gallium nitride, manganese incorporated on the gallium sublattice paired with boron incorporated on the gallium sublattice (Mn_Ga–B_Ga), charge -1, spin 5/2, about C1 symmetry, nucleus: Ga with 4 N at 1.91 to 1.96 Å, 3.2 Å from the atom with the most spin by HSE (remark: the isotropic part lacks core polarization) -> principal ⁶⁹Ga hyperfine value (smallest in size) 7.03 MHz, principal ⁶⁹Ga hyperfine value (middle in size) 7.68 MHz, principal ⁶⁹Ga hyperfine value (largest in size) 9.17 MHz
beta-gallium oxide, lithium incorporated on the gallium sublattice paired with lithium incorporated on the gallium sublattice (Li_Ga–Li_Ga), charge -1, spin 1/2, on the Ga site with 4 O at a mean 1.84 Å and the Ga site with 4 O at a mean 1.84 Å, about C2 symmetry, nucleus: Ga with 4 O at 1.83 to 1.86 Å, 1.84 Å from the atom with the most spin, mean of 2 alike by HSE (remark: the isotropic part lacks core polarization) -> principal ⁶⁹Ga hyperfine value (smallest in size) -63.6 MHz, principal ⁶⁹Ga hyperfine value (middle in size) -66.8 MHz, principal ⁶⁹Ga hyperfine value (largest in size) -67.8 MHz